Ti4TaAl3 (space group P4/mmm) by DFT (r2SCAN) => field gradient Vzz (Ti) -2.97 ×10²¹ V/m², field gradient's asymmetry (Ti) 0.79, quadrupole coupling size (Ti) 17.7 MHz, highest NQR line (Ti) 3.55 MHz, field gradient Vzz (Ta) -9.68 ×10²¹ V/m², field gradient's asymmetry (Ta) 0.00